Calculated properties

interstitial H near the interface of HfO2 on GaN(0001), 1.1 Å into the amorphous HfO2 from interface 1, the Ga face, (0001), of GaN against HfO2, bonded to 1 O at charge +1, bonded to 1 Ga + 1 Hf at charge -1 / DFT-HSE06 (remark: one site in one model; one charge is only metastable; the glass itself may hold the carrier; its depth differs with its charge; this method missed its lab check) / defect transition level (+1/-1) above EV of GaN 3.51 eV / (+1/-1) charge transition level below the CBM of GaN -0.30 eV / thermodynamic transition level ε(+1/-1) relative to the valence band maximum of amorphous HfO2 4.50 eV / depth of the (+1/-1) defect level below the conduction band edge of amorphous HfO2 1.05 eV
clean rutile GeO2(110), ordered monolayer of the thiol C18H38S (R-SH → RS* + H*, R = octadecyl, H* on a surface anion), 3.74 molecules per square nanometre, with 2 in the computational cell / BEEF-vdW on rev-vdW-DF2 geometries (remark: this kind of calculation missed its lab check; sensitive to the slab's thickness; such changes were mostly too negative) / ΔΦ (vacuum level shift, no band bending) -1.78 eV